Calculated properties

amorphous SiO$_{2}$ bearing 1.4 free OH groups per nm², ligand transfer O* + POCl3 → O-POCl2* + Cl*, which hands Cl to a top Si atom (originally bonded to 4 O), 1.45 nm² surface cell by RPBE//r²SCAN+rVV10 (remark: not checked against measurements; a lower path may exist; one patch of a glass that a learned potential made; the site is in a strained three-membered ring; the surface is metastable, as it has a lower form) => activation energy E$_{a}$, referenced to the adsorbed state 2.10 eV, saddle-point energy relative to the separated reactants 2.38 eV, reverse activation energy 3.11 eV, overall activation energy, taken as the largest climb from any state to a later one 2.38 eV
pristine Ru(0001) slab, band of the symmetric W-F stretch of F bonded to W (one mode per cell) at the reacting site before the step WF4* → WF3* + F* (earlier: WF6 dissociates at its bond to F, then the fragment gives F to the face), cell area 1.0 nm² by r²SCAN+rVV10 => average length of the stretching bonds 1.847 Å, interatomic force constant along the bond axis, from the Cartesian Hessian 27.5 eV/Å²
wurtzite gallium mononitride, complex formed by a S atom occupying a N lattice site and a P atom occupying a N lattice site, charge state +1 by r2SCAN meta-GGA (remark: such values missed their lab check) => N 1s binding energy shift relative to defect-free bulk in the initial-state approximation (single atom 2.9 Å from the defect centre) 0.47 eV, initial-state N 1s ΔBE referenced to the defect-free host (1 atom, distance to defect center 3.6 Å, algebraic minimum over 2 nonequivalent sites at that distance) 0.29 eV, mean N 1s BE shift vs. defect-free bulk in the initial-state approximation (2 atoms 3.6 Å from the defect centre, higher-valued of 2 groups at this distance) 0.48 eV, initial-state N 1s ΔBE referenced to the defect-free host (1 atom, distance to defect center 4.3 Å, algebraic minimum over 2 nonequivalent sites at that distance) 0.26 eV, mean N 1s BE shift vs. defect-free bulk in the initial-state approximation (3 atoms 4.3 Å from the defect centre, higher-valued of 2 groups at this distance) 0.45 eV, N 1s binding energy shift relative to defect-free bulk in the initial-state approximation (single atom 4.9 Å from the defect centre) 0.41 eV
monoclinic HfO2 (P21/c), Sr on Hf's site next to W on Hf's site, charge -2, spin 1, about C1 symmetry, nucleus: Hf with 7 O at 1.95 to 2.35 Å, 3.43 Å from the atom with the most spin by r²SCAN on HSE06 geometries (remark: hardly checked against measurements for such a metal; the isotropic part lacks core polarization) => A$_{iso}$(¹⁷⁷Hf) 3.71 MHz, ¹⁷⁷Hf dipolar HFC A$_{dip}$ (A∥ = A$_{iso}$ + 2A_dip) 0.46 MHz
homogeneous gas reaction in which Ni(CH$_{2}$CHCH$_{2}$)$_{2}$ and GeH$_{4}$ swap ligands to yield NiH(CH$_{2}$CHCH$_{2}$) and GeH$_{3}$CH$_{2}$CHCH$_{2}$ by r²SCAN-D4//ωB97X-D3(BJ) (remark: not checked against measurements) => ΔH of reaction at 298 K 174.2 kJ mol⁻¹
amorphous In-Ga mixed oxide with a molar In-to-Ga ratio of 2:1, O atom (bonded to 3 In and 1 Ga; 2.95 Å from the defect) at an O vacancy with one H 2.8 Å away (charge -1; as H on metal; the missing O was bonded to 2 In and 2 Ga; the metals nearest to the vacant site are In at 1.8 Å, Ga at 1.9 Å, In at 2.2 Å, Ga at 2.5 Å and Ga at 3.6 Å) by r2SCAN meta-GGA (remark: such values missed their lab check; a learned potential made the glass; metals trap two of the electrons, and in HSE06 such forms are almost never as stable as charge +1; includes a lasting rearrangement of the glass) => ¹⁷O C_Q 1.58 MHz, EFG tensor asymmetry 0.63
clean niobium (110) surface, reaction SiH2Cl2 → SiH2Cl* + Cl* (dissociative adsorption), 1.23 nm² surface cell by r²SCAN+rVV10 (remark: this method missed its lab check on barriers; no saddle was found) => reaction barrier referenced to the starting point of the path 0.00 eV
c-elemental silicon, complex formed by interstitial C and B at a substitutional site, overall spin moment 0 μB when the defect charge is +1, 1 μB when it is 0 by HSE06 hybrid DFT => (+1/0) donor level above the valence band 0.15 eV, (+1/0) donor level below the conduction band 0.99 eV
Si-N bond-breaking reaction in wet etching of silicon nitride (modeled as a Si(NH$_{2}$)$_{3}$-N(SiH$_{3}$)$_{2}$ cluster) by aqueous OH⁻ with N(CH$_{3}$)$_{4}$⁺, 3 additional explicit water molecules, 1 M preassociated etchant, associative pathway by ωB97M-V/C-PCM//B3LYP-D4 (remark: this method missed its lab check; no saddle was found, so a constrained structure stands in for it) => G(TS2) − G(separated reactants) for the Si–N bond-breaking step at 25 °C 54.6 kJ mol⁻¹
amorphous InGaZnO_x (In/Ga/Zn molar ratio 1/4/1), In atom (neighbours O at 2.05, 2.08, 2.13, 2.22, 2.33 and 2.40 Å; nearest metal Ga at 3.06 Å), sample 5, generated by quenching, no defect introduced by r²SCAN ΔSCF (remark: not checked against measurements; a learned potential made the glass) => ΔBE(In 3d) relative to the In mean in the defect-free film 0.12 eV
bare La$_{2}$O$_{3}$(0001) in its hexagonal phase, band of the Mo-Cl stretch of Cl bonded to Mo (mixed with the La-O stretch of O bonded to La and Mo; one mode per cell) at the reacting site after the step MoO2Cl2 → MoO2Cl* + Cl*, cell area 1.2 nm² by rev-vdW-DF2 (remark: the product may have lower forms) => average length of the stretching bonds 2.290 Å
CH$_{3}$CHO on the mixed aluminum/ruthenium-terminated RuAl (110) surface by optB88-vdW//rev-vdW-DF2 (remark: the same calculation in rev-vdW-DF2 missed its lab check on binding energies) => ΔG$_{ads}$ (harmonic approximation, 200 °C, 10 Pa) -0.17 eV, ΔG$_{ads}$ (harmonic approximation, 300 °C, 10 Pa) 0.10 eV, ΔG$_{ads}$ (harmonic approximation, 400 °C, 10 Pa) 0.37 eV
the aqueous cleavage of the Si-O bond of Si(C2H5)(CH3)2-OSiH3 (a cluster model of a silylated oxide or low-k film) by HF, 3 further explicit waters, etchant at 1 mol/L, direct path with no adduct by r²SCAN-D4/SMD//B3LYP-D4 (remark: this method missed its lab check; the change with temperature is unreliable) => base-10 logarithm of the per-bond Eyring rate in s⁻¹ at 80 °C and an etchant concentration of 1 mol L⁻¹ -3.4
the aqueous cleavage of the Si-O bond of SiH-O at a corner of the cage Si4O6, whose other corners bear H (a cluster model of hydrogen silsesquioxane) by F⁻, 3 further explicit waters, etchant at 1 mol/L, associative path by LC-ωPBE-D3(BJ)/SMD//B3LYP-D4 (remark: this method missed its lab check; the change with temperature is unreliable; rough, as its top isn't a saddle) => base-10 logarithm of the per-bond Eyring rate in s⁻¹ at 80 °C and an etchant concentration of 1 mol L⁻¹ 5.3
amorphous In-Ga-Zn oxide (In:Ga:Zn = 2:1:2), Zn atom (bonded to 4 O at 1.89 to 2.05 Å), defect-free, quenched sample 6 by r2SCAN meta-GGA (remark: such values missed their lab check; a learned potential made the glass) => ⁶⁷Zn C_Q -25.7 MHz, EFG tensor asymmetry 0.42
reaction AlCpI2* → AlCpI* + I* on Al/Co-terminated CoAl(110) by RPBE//rev-vdW-DF2 (remark: close to its periodic image, so may depend on the cell's size) => E$_{a}$,app (from the gas-phase reactant) -1.68 eV